Simulation summary

r2SCAN+rVV10 run on tetragonal P42/nmc ZrO2 with Mg substituting 6.25% of the cation sites and charge-compensating vacancies on 3.12% of the O sites, εxx = εyy = -2% referred to the polar phase's (111) plane, this phase's own lowest-energy orientation, one SQS realization, Zr30Mg2O62 (remark: this method missed its lab check) finished: ⟨ε^S⟩, static relative permittivity = 34.7, static permittivity normal to the film at fixed strain, with its fourfold axis at about 55° to the film's normal = 37.5, smallest principal component of the clamped static dielectric tensor = 20.1, second-largest principal static permittivity at constant strain = 39.1, largest eigenvalue of the static dielectric tensor at fixed strain = 45.0
GGA-PBEsol run on polar orthorhombic (Pca21) Hf0.5Zr0.5O2 with La on 12.5% of the cation sites and W on 6.25% of the cation sites, stress-free, Hf13Zr13La4W2O64 SQS supercell, one configuration finished: ⟨ε^S⟩, static relative permittivity = 29.5, ε11^S (static, a = long axis) = 23.4, static dielectric tensor component ε22 at constant strain = 34.2, static k value along the polar c axis at fixed strain = 30.9
r²SCAN run on O-deficient, Ca-doped monoclinic HfO2 (P21/c), 3.12% of cation sites holding Ca and 1.56% of O sites empty for charge neutrality, εxx = εyy = +3% referred to the polar phase's (111) plane, this phase's own lowest-energy orientation, one SQS realization, Hf31CaO63 (remark: not checked against measurements) finished: ⟨ε^S⟩, static relative permittivity = 18.7, clamped out-of-plane static dielectric constant, long axis tilted ~55° and 2-fold axis ~55° from the film normal, the normal lying within the obtuse angle = 19.2, average ion-clamped dielectric constant ε∞ = 4.59, smallest principal component of the clamped static dielectric tensor = 15.2, second-largest principal static permittivity at constant strain = 19.6, largest eigenvalue of the static dielectric tensor at fixed strain = 21.2
r2SCAN+rVV10 with PBEsol's Born charges and ε∞ run on perovskite superlattice with SrTiO3 and CaHfO3 layered parallel to the (111) plane, 3 and 1 cation planes in turn, stress-free, space group R3, pseudocubic axes a ≤ b ≤ c, single domain at 0 K and fixed strain (remark: this method missed its lab check; the cell is polar, so this may be a frozen ferroelectric's response; omits the quantum motion that keeps real SrTiO3 non-polar) finished: avg. static dielectric constant κ = 74.5, out-of-plane static dielectric constant = 69.2, static dielectric constant ε0 in the a direction = 74.1, static permittivity εb = 74.3, static dielectric constant along c = 75.0
r²SCAN run on tetragonal P42/nmc HfO2 with Be substituting 3.12% of the cation sites and charge-compensating vacancies on 1.56% of the O sites, εxx = εyy = -2% referred to the polar phase's (001) plane, this phase's own lowest-energy orientation, one SQS realization, Hf31BeO63 (remark: the same calculation in r2SCAN+rVV10 missed its lab check; the tetragonal cell is distorted, and is tetragonal only on average) finished: ⟨ε^S⟩, static relative permittivity = 32.1, static permittivity normal to the film at fixed strain, with its fourfold axis in the film's plane = 38.0, smallest principal component of the clamped static dielectric tensor = 18.2, second-largest principal static permittivity at constant strain = 36.0, largest eigenvalue of the static dielectric tensor at fixed strain = 42.1
r2SCAN+rVV10 run on Ta-doped monoclinic ZrO2 (P21/c) with 12.5% of cation sites doped and charge-compensating cation vacancies on 3.12% of cation sites, stress-free, Zr27Ta4O64 SQS supercell, one configuration finished: ⟨ε^S⟩, static relative permittivity = 20.4, smallest principal component of the clamped static dielectric tensor = 16.7, second-largest principal static permittivity at constant strain = 21.5, largest eigenvalue of the static dielectric tensor at fixed strain = 23.1
DFT-LDA run on 6.25 cat.% La + 6.25 cat.% Y co-doped tetragonal HfO2 (P42/nmc) with compensating O vacancies on 3.12% of O sites, stress-free, Hf28La2Y2O62 SQS supercell, one configuration (remark: the same calculation in r2SCAN+rVV10 missed its lab check; the tetragonal cell is distorted, and is tetragonal only on average) finished: ⟨ε^S⟩, static relative permittivity = 34.9, smallest principal component of the clamped static dielectric tensor = 22.6, second-largest principal static permittivity at constant strain = 34.4, largest eigenvalue of the static dielectric tensor at fixed strain = 47.6
r²SCAN run on O-deficient, Sr-doped monoclinic ZrO2 (P21/c), 3.12% of cation sites holding Sr and 1.56% of O sites empty for charge neutrality, εxx = εyy = +2% referred to the polar phase's (001) plane, this phase's own lowest-energy orientation, one SQS realization, Zr31SrO63 (remark: not checked against measurements) finished: ⟨ε^S⟩, static relative permittivity = 20.2, low-frequency clamped dielectric constant normal to the film, long and twofold axes in-plane = 22.6, average ion-clamped dielectric constant ε∞ = 4.77, smallest principal component of the clamped static dielectric tensor = 17.2, second-largest principal static permittivity at constant strain = 20.8, largest eigenvalue of the static dielectric tensor at fixed strain = 22.6
r²SCAN run on (Ga, Ta)-codoped t-Hf0.5Zr0.5O2 (P42/nmc) with dopants on 6.25% and 6.25% of cation sites, respectively, stress-free, Hf14Zr14Ga2Ta2O64 SQS supercell, one configuration (remark: the same calculation in r2SCAN+rVV10 missed its lab check; the tetragonal cell is distorted, and is tetragonal only on average; the cell is held, and may deform if free; functionals disagree widely) finished: ⟨ε^S⟩, static relative permittivity = 26.0, smallest principal component of the clamped static dielectric tensor = 16.7, second-largest principal static permittivity at constant strain = 29.9, largest eigenvalue of the static dielectric tensor at fixed strain = 31.5
GGA-PBEsol run on O-deficient, Sr-doped monoclinic ZrO2 (P21/c), 9.38% of cation sites holding Sr and 4.69% of O sites empty for charge neutrality, stress-free, Zr29Sr3O61 SQS supercell, one configuration finished: ⟨ε^S⟩, static relative permittivity = 20.6, smallest principal component of the clamped static dielectric tensor = 17.8, second-largest principal static permittivity at constant strain = 21.3, largest eigenvalue of the static dielectric tensor at fixed strain = 22.6
r²SCAN run on tetragonal (P42/nmc) ZrO2 with La on 6.25% of the cation sites, compensating vacancies on 1.56% of the O sites and uncompensated vacancies on 1.56% of the O sites, stress-free, one quasi-random Zr30La2O62 cell (remark: the same calculation in r2SCAN+rVV10 missed its lab check) finished: ⟨ε^S⟩, static relative permittivity = 50.9, smallest principal component of the clamped static dielectric tensor = 21.3, second-largest principal static permittivity at constant strain = 57.4, largest eigenvalue of the static dielectric tensor at fixed strain = 74.0
r2SCAN+rVV10 with PBEsol's Born charges and ε∞ run on TiO2 (anatase, 8 f.u.) with Ti partially replaced by 1 La and 1 Ta, lowest-energy arrangement identified, zero stress, space group P1, ideal anatase setting with a ≤ b, monodomain, clamped (constant-strain) response at 0 K (remark: this method missed its lab check; the cell is polar, so this may be a frozen ferroelectric's response) finished: avg. static dielectric constant κ = 41.7, static dielectric constant ε0 in the a direction = 44.3, static permittivity εb = 54.2, static dielectric constant along c = 26.7